First-principles data

tetragonal ordered Sc0.5In0.5N in P4/mmm, No. 123 / PBE (remark: without LO-TO splitting) / highest phonon wavenumber at q = 0 (without LO–TO splitting): 492 cm-1
SnO2 in P6222 / PBEsol / ΔH_f: -1.29 eV per atom [lab value: SnO2 (rutile, P42/mnm): formation enthalpy -138.8 kcal/mol]
NbOS in Cmmm, at 9 GPa / PBE / electronic DOS in a window of about ±0.2 eV centered on the Fermi energy: 0.498 states/eV per atom
tetragonal Cl6K2Sn in P4/mnc, No. 128 / PBEsol / ΔH_f: -1.53 eV per atom [lab value: Cl6K2Sn (Fm-3m): formation enthalpy -1477 kJ/mol (298 K)]